When the B2 Fe1 Ni1(0 1 0) surface (space group Pmc2₁, #26) (11.8 Å film) is calculated with PBE (remark: doubtful), the surface energy is 2.69 J/m².
We ran MACE-MPA-0 (machine-learned potential) on the (100) surface of PdNiGe2 (space group Pmn21) (5.3 Å film) and found that its surface energy is 1.15 J/m².
When the L10 NiZn(1 1 0) surface (5.7 Å film) is calculated with SevenNet-0 (machine-learned potential), the surface energy is 1.41 J/m².
When the Mn1 Zn1(1 1 0) surface (space group Pm3̄m, #221) (12.7 Å film) is calculated with PET-OMat-S (machine-learned potential) (remark: not the ground state), the surface energy is 1.40 J/m².